First-principles data

crystal	symmetry	system	method	remark	net spin magnetic moment per cell [μ_B]	largest atomic spin magnetic moment [μ_B]
Cd2ZnTe3	P3m1	neutral zinc vacancy (V_Zn) (site 2 of 2), 36-atom cell	PBE	doubtful: the moment doesn't fit the electron count, so bands are partly filled on this k-mesh	1.511	0.147
HfSi3O8	P2/m	nitrogen incorporated on the oxygen sublattice (N_O) (site 2 of 4), 6.25% N	rSCAN	-	1	0.517
InGaAlAs3	P3m1	silicon incorporated on the aluminum sublattice (Si_Al), 25% Si	PBE	doubtful	0.015	0.001
Y2Sc3AlN6	P3m1	neutral Y vacancy (site 2 of 2), 36-atom cell	PBEsol	doubtful: the moment doesn't fit the electron count, so bands are partly filled on this k-mesh	1.8	0.240
Al3PAsSb	P3m1	sulfur incorporated on the phosphorus sublattice (S_P), 1 in 4	r²SCAN	doubtful	0.444	0.019
MnBi2Se4	P-1	neutral selenium vacancy (V_Se) (site 3 of 4), 28-atom cell	r²SCAN	not the ground state	20	4.282
Mg2Cd2STe3	Pmm2	gallium incorporated on the cadmium sublattice (Ga_Cd) (next to 4 Te), 1 in 8	r²SCAN	doubtful	0.495	0.132
CaH2O2	-	neutral Ca vacancy in a sheet, 35-atom cell	r²SCAN	-	2	0.264
Cu2WP2Cl2	-	neutral phosphorus vacancy (V_P) in a sheet, 28-atom cell	r²SCAN	-	1	0.307
SrCaF4	R-3m	indium incorporated on the calcium sublattice (In_Ca), under -1.5% of biaxial strain in the (0001) plane ({111} on the underlying cubic axes), 1 in 4	r²SCAN	-	1	0.519
HfC	P63mc	neutral hafnium vacancy (V_Hf) (site 1 of 2), 32-atom cell	PBE	doubtful: the moment doesn't fit the electron count, so bands are partly filled on this k-mesh	1.099	0.138
monoclinic ZrO2	-	hydrogen incorporated on the oxygen sublattice (H_O) (3-fold site), 1 in 16	PBE	doubtful	0.001	0.000